KI (potassium iodide) in No. 225, (001) facet, film thickness 17.5 Å; LDA (remark: doubtful: it includes the strain energy of another functional's geometry); surface energy γ 0.1 J/m²; vs experiment: surface energy = 0.139 J/m² ((001) face, extrapolated to 0 K, cleavage or contact angle)
LaSO in No. 64, (110) facet, film thickness 5.4 Å; GGA-PBEsol; surface energy γ 1.0 J/m²